r²SCAN+rVV10 predicts that the reaction GeCl4(g) + H* → GeCl3* + HCl(g) (exchange with a surface group; the two bonds swap partners) at a surface Si atom on (110)-oriented Si surface capped with H atoms (lateral cell size 1.25 nm²) has a Ge-Si distance at the transition state (a bond that the reaction forms) of 2.80 Å, a Cl-H distance at the transition state (a bond that the reaction forms) of 1.80 Å, a Ge-Cl distance at the transition state (a bond that the reaction breaks) of 2.60 Å, a Si-H distance at the transition state (a bond that the reaction breaks) of 1.78 Å and a lower bound on the transition state's imaginary frequency of 805 cm-1. r²SCAN+rVV10 gives the reaction Ge2H6(g) → GeH3* + GeH3* (dissociative adsorption) at the two atoms of one dimer (bare Si and bare Si) on otherwise H-covered Si(001)-2×1, with one Sb atom just under the site (2.36 nm² cell) a Ge-Si distance at the transition state (a bond that the reaction forms, shorter of two) of 2.59 Å, a Ge-Si distance at the transition state (a bond that the reaction forms, longer of two) of 3.75 Å, a Ge-Ge distance at the transition state (a bond that the reaction breaks) of 2.55 Å and a lower bound on the transition state's imaginary frequency of 104 cm-1. r²SCAN+rVV10 gives the reaction Ge2H6(g) → GeH3* + GeH3* (dissociative adsorption) at the two atoms of one dimer (bare Si and bare Si) on hydrogen-covered Si(001)-(2×1) surface, apart from the reaction site, with one phosphorus atom directly underneath that site (lateral cell area of 2.36 nm²) a Ge-Si distance at the transition state (a bond that the reaction forms, shorter of two) of 2.60 Å, a Ge-Si distance at the transition state (a bond that the reaction forms, longer of two) of 3.79 Å, a Ge-Ge distance at the transition state (a bond that the reaction breaks) of 2.56 Å and a lower bound on the transition state's imaginary frequency of 109 cm-1.